According to AMSET without the carriers' screening of phonons (r2SCAN's bands fitted to HSE06's, with spin-orbit coupling), Bi4CdTe7 (space group P-3m1) has a rate at which polar phonons scatter holes in the pure crystal at 600 K of 92.9 per ps.
At the AMSET without the carriers' screening of phonons (r2SCAN's bands fitted to HSE06's, without spin-orbit coupling) level, Sn2SiTe6 (space group C2/c, no. 15) (temperature: 600, bands: hse06, carriers: holes, doping: 19) shows a rate at which polar phonons scatter holes in the pure crystal at 600 K of 190.6 per ps, a conductivity with 10¹⁹ holes per cm³ at 600 K by AMSET of 5 S/cm and a Seebeck coefficient with 10¹⁹ holes per cm³ at 600 K by AMSET of 506 μV/K.